With r²SCAN shifted to the HSE06 gap, we obtain for orthorhombic ScTaO4 (Pnc2, #30) a refractive index n_a at 589 nm of 2.19, a refractive index for 589 nm light polarised parallel to the b-axis of 2.16 and a RI at 589 nm (along c) of 2.08.